## AgMgCa in Pnma, (101)-oriented surface, CaAg termination above Ca
r2SCAN results
workfunction: 3.0 eV

## Sn2Zn2AsP3 in C2, (110)-oriented surface, a half layer of Zn termination above As
r2SCAN results
workfunction: 4.7 eV

## CuNiY2 in Amm2, (001)-oriented surface, Y termination above Ni
r2SCAN results
workfunction: 3.0 eV

## GaRh4Sr2Sb3 in P-4m2, (101)-oriented surface, a half layer of Sr termination above RhGa
r2SCAN results
workfunction: 2.7 eV

## Fe5Si3 in Im-3m, (211)-oriented surface, Fe2Si2 termination above Fe3Si
r2SCAN results
workfunction: 4.5 eV

## Sc6InS3 in P21/m, (100) surface, ending in In over Sc
r2SCAN results
workfunction: 3.8 eV

## Ir3Si2 in P-3m1, (0001) surface, ending in half a plane of Ir over Si
r2SCAN results
workfunction: 5.2 eV

## perovskite-type Rh3LuB, (111)-oriented surface, B termination above LuRh3
r2SCAN results
workfunction: 4.8 eV

## ErAu in Pm-3m, (111) surface, ending in Au over Er
r2SCAN results
workfunction: 3.6 eV

## CuNi3Ca2Si2 in P3m1, (10-10)-oriented surface, a half layer of CaNi2 termination above CaNiCu
r2SCAN results
workfunction: 3.5 eV

## NbTi2C2 in C2/c, (101)-oriented surface, NbTi2C2 termination above NbTi2C2
r2SCAN results
workfunction: 3.3 eV

## NdGa2 in P6/mmm, (10-10) surface, ending in Ga over Nd
r2SCAN results
workfunction: 4.7 eV

## TaRuPd2 in P4/mmm, (001) surface, ending in half a plane of Pd over TaRu
r2SCAN results
workfunction: 4.2 eV

## MnTmGe in P-62m, (0001)-oriented surface, Tm3Ge termination above Mn3Ge2
r2SCAN results
workfunction: 3.5 eV

## MgB7 in Imma, (110) surface, ending in half a plane of B over B
r2SCAN results
workfunction: 4.2 eV

## Pt2La5O12 in C2/m, (001)-oriented surface, LaO2 termination above 2 O
r2SCAN results
workfunction: 4.6 eV